PBEsol run on In₅N₂P₃ in R3m, (112̄0) slab, 3.9 Å film finished: IP = 5.5 eV
rVV10 run on GeCr2SiTe6 in R3 finished: E_form = -0.1 eV/atom
PBE0 run on ordered W₀.₅Mo₀.₅S₂, neutral missing S atom (next to 2 Mo and 1 W) in a sheet, 36-atom cell finished: calculated largest eigenvalue gap in the neighborhood of the Fermi level = 2.302 eV, calculated HOMO-LUMO gap = 2.302 eV
PBE run on orthorhombic N₂SiZn in Pna2₁ (remark: doubtful: it includes the strain energy of another functional's geometry) finished: E_form = -0.8 eV/atom
PBEsol run on L10 IrV in P4/mmm, (110) surface, 9.6 Å film finished: workfunction = 4.8 eV
PBE run on CSi₂ in C222₁ finished: length of lattice vector a = 7.146 Å, lattice constant b = 7.321 Å, unit-cell edge length c = 5.726 Å, crystallographic density Dx = 3.023 g/cc, average nearest-neighbor distance ⟨dNN⟩ = 1.941 Å, minimum interatomic distance = 1.931 Å
PBE run on Cs₂Na₂O₄Si in P1̄ finished: E_form = -2.0 eV/atom
LDA run on GeSi2N4 in Cc, neutral Ge vacancy, 28-atom cell finished: net spin magnetic moment per cell = 4 μB, max. atomic spin moment ms = 0.592 μB
r2SCAN+rVV10 run on WMoSeS3 in P3m1 finished: V/N = 19 Å³ per atom
PBE run on ordered AlTe₀.₅Se₀.₅, I dopant on a Te site in a sheet, 1 in 9 finished: length of lattice vector a = 3.939 Å, distance between the outermost atomic planes = 5.128 Å, average nearest-neighbor distance at the 3-coordinate dopant site = 2.827 Å, relative variation of the area per atom = -0.649 %
PET-OMAD-S (machine-learned potential) run on MnP-type PtSi, (100) slab, 5.6 Å film finished: surface energy γ = 1.6 J/m2
PBE run on Al₂CdPt in P3̄m1, (101̄0) slab, 14.2 Å film (remark: doubtful: it includes the strain energy of another functional's geometry) finished: surface energy γ = 1.0 J/m2
PBE run on Bi2Te2S, neutral Te-on-Bi antisite in a sheet, 35-atom cell (remark: doubtful) finished: workfunction = 4.1 eV
r2SCAN run on Ga4As3Sb in R3m, Sn substituting for Ga (site 2 of 4), 25% Sn (remark: doubtful) finished: net spin magnetic moment per cell = 0.365 μB, max. atomic spin moment ms = 0.066 μB
PBEsol run on ordered Sn₀.₂₅Si₀.₇₅ in P3m1, Al dopant on a Sn site, 1 in 9 finished: substitution energy E_sub = -0.1 eV
revTPSS run on HfO₄Si in P4̄2₁m, (100) slab, 6.7 Å film (remark: doubtful: it includes the strain energy of another functional's geometry) finished: surface energy γ = 0.8 J/m2
PET-OMat-S (machine-learned potential) run on Mo₃ReS₈ in Pm, free-standing 2D crystal, 1 layer (remark: doubtful: it includes the strain energy of another functional's geometry) finished: E_form = -0.8 eV/atom
PBE run on gamma-O₂Te, (001) slab, 17.6 Å film finished: IP = 6.9 eV
r2SCAN+rVV10 run on BiSb₃Se₂Te₄, Pb dopant on a Sb site (site 1 of 3) in a sheet, 1 in 6 finished: workfunction = 5.3 eV
revTPSS run on ordered Ta₅Ge₁.₅Si₁.₅ in Fmm2, neutral missing Ta atom (next to 2 Ge, 3 Si and 6 Ta), 32-atom cell, from the pure elements (remark: doubtful: it includes the strain energy of another functional's geometry) finished: defect formation energy = 3.3 eV
r2SCAN run on CoNi2Si6 in Immm, Mn substituting for Co, 1 in 4 finished: substitution energy E_sub = 1.1 eV
rev-vdW-DF2 run on Ge2SeTe in Pmc21 (remark: doubtful: two programs disagree under rev-vdW-DF2) finished: CBM effective mass = 0.23 m0
PBE run on Pt₂Si in I4/mmm, neutral missing Si atom, 24-atom cell finished: mean radial displacement of the defect's first coordination shell (positive outward) = -0.035 Å, maximum displacement of a host atom from its unrelaxed position = 0.035 Å
PBE run on In₂Ni₃Sb₂ in Cm finished: N(E) within ~0.4 eV of EF = 0.475 states/eV per atom